When an ordered monolayer of the carboxylic acid C19H38O2 (R-COOH → RCOO* + ½ H2, R = octadecyl) on bare Cu(111) surface (areal density 3.64 nm⁻², 1-molecule supercell) is calculated with r²SCAN+rVV10 on rev-vdW-DF2 geometries (remark: this kind of calculation missed its lab check; such changes were mostly too negative), the ΔΦ is -0.96 eV.